At the level of a mean-field microkinetic model on optB88-vdW//rev-vdW-DF2 (worse than guessing on published processes), thermally driven ALD of Al₃Ti on (110)-oriented, Al-terminated Al₃Ti with TiBr₄ pulsed first, Al(N(CH₃)₂)3 second and H₂ third (doses: 10 Pa for 2 s then 100 Pa for 10 s then 100 Pa for 10 s, with 5 s purges) (remark: this model missed its lab check; saturation is unsure, as dense layers rebuild the surface; no growth of Al3Ti, with solid TiC favoured; that may be false, as this functional puts deposition too far uphill) shows a net Ti growth per cycle (300 °C) of -0.018 atoms/nm².